wurtzite AlP by DFT (LDA) → elastic stiffness constant C<sub>33</sub> 181.3 GPa, elastic stiffness constant C<sub>44</sub> 38.77 GPa
AlB<sub>4</sub>N<sub>5</sub> (#160) by GFN1-xTB (tight binding) → elastic stiffness constant C<sub>33</sub> 652.4 GPa, elastic stiffness constant C<sub>44</sub> 172.2 GPa